Simulation summary

Compound  Symmetry  Theory  D(E) averaged from about 0.2 eV below to about 0.2 eV above EF [states/eV per atom]
Si₂CGe  P3m1  SCAN  0.141